Simulation summary

Hf0.5Zr0.5O2 (polar orthorhombic Pca2₁) doped with Ca on 6.25% of the cation sublattice and charge-balanced by vacancies on 3.12% of O sites, (001) thin film under 0% biaxial strain, one quasirandom Hf15Zr15Ca2O62 supercell
functional: r2SCAN+rVV10
mean Ca charge state from Bader partitioning, positive for electron loss: 1.58 e
mean Hf charge state from Bader partitioning, positive for electron loss: 2.72 e
mean Zr charge state from Bader partitioning, positive for electron loss: 2.68 e
mean O charge state from Bader partitioning, positive for electron loss: -1.36 e

tetragonal (P42/nmc) HfO2 with Ca on 6.25% of the cation sites and Mo on 6.25% of the cation sites, stress-free, one quasi-random Hf28Ca2Mo2O64 cell
functional: r2SCAN+rVV10
remark: the tetragonal cell is distorted, and is tetragonal only on average
mean Ca charge state from Bader partitioning, positive for electron loss: 1.59 e
mean Hf charge state from Bader partitioning, positive for electron loss: 2.74 e
mean Mo charge state from Bader partitioning, positive for electron loss: 2.82 e
mean O charge state from Bader partitioning, positive for electron loss: -1.33 e

P21/c HfO2 with 6.25% of the cations replaced by Ca, charge-balanced by O vacancies at 3.12% site concentration, film constrained in plane to the (001) net of the polar phase, biaxially strained by -2%, own lowest-energy orientation, alloy modeled by one Hf30Ca2O62 SQS
functional: r2SCAN+rVV10
mean Ca charge state from Bader partitioning, positive for electron loss: 1.56 e
mean Hf charge state from Bader partitioning, positive for electron loss: 2.71 e
mean O charge state from Bader partitioning, positive for electron loss: -1.36 e

ZrO2 (polar orthorhombic Pca2₁) doped with Ca on 3.12% of the cation sublattice and charge-balanced by vacancies on 1.56% of O sites, film constrained in plane to the (001) net of the polar phase, biaxially strained by 0%, own lowest-energy orientation, alloy modeled by one Zr31CaO63 SQS
functional: r2SCAN+rVV10
mean Ca charge state from Bader partitioning, positive for electron loss: 1.58 e
mean Zr charge state from Bader partitioning, positive for electron loss: 2.69 e
mean O charge state from Bader partitioning, positive for electron loss: -1.35 e

tetragonal (P42/nmc) phase of HfO2 doped with Ca on 3.12% of cation sites, with 1.56% of the O sites vacant for charge compensation, film constrained in plane to the (111) net of the polar phase, biaxially strained by +2%, own lowest-energy orientation, alloy modeled by one Hf31CaO63 SQS
functional: r2SCAN+rVV10
remark: the tetragonal cell is distorted, and is tetragonal only on average
mean Ca charge state from Bader partitioning, positive for electron loss: 1.59 e
mean Hf charge state from Bader partitioning, positive for electron loss: 2.73 e
mean O charge state from Bader partitioning, positive for electron loss: -1.37 e

P21/c Hf0.5Zr0.5O2 with 3.12% of the cations replaced by Ca, charge-balanced by O vacancies at 1.56% site concentration, zero external stress, random alloy modelled by one Zr16Hf15CaO63 SQS
functional: r2SCAN+rVV10
mean Ca charge state from Bader partitioning, positive for electron loss: 1.57 e
mean Hf charge state from Bader partitioning, positive for electron loss: 2.72 e
mean Zr charge state from Bader partitioning, positive for electron loss: 2.68 e
mean O charge state from Bader partitioning, positive for electron loss: -1.35 e

P21/c Hf0.5Zr0.5O2 with 6.25% of the cations replaced by Ca, charge-balanced by O vacancies at 3.12% site concentration, zero external stress, random alloy modelled by one Hf15Zr15Ca2O62 SQS
functional: r2SCAN+rVV10
mean Ca charge state from Bader partitioning, positive for electron loss: 1.58 e
mean Hf charge state from Bader partitioning, positive for electron loss: 2.72 e
mean Zr charge state from Bader partitioning, positive for electron loss: 2.67 e
mean O charge state from Bader partitioning, positive for electron loss: -1.35 e

P21/c Hf0.5Zr0.5O2 with 3.12% of the cations replaced by Ca, charge-balanced by O vacancies at 1.56% site concentration, film constrained in plane to the (001) net of the polar phase, biaxially strained by -3%, own lowest-energy orientation, alloy modeled by one Zr16Hf15CaO63 SQS
functional: r2SCAN+rVV10
mean Ca charge state from Bader partitioning, positive for electron loss: 1.56 e
mean Hf charge state from Bader partitioning, positive for electron loss: 2.71 e
mean Zr charge state from Bader partitioning, positive for electron loss: 2.67 e
mean O charge state from Bader partitioning, positive for electron loss: -1.35 e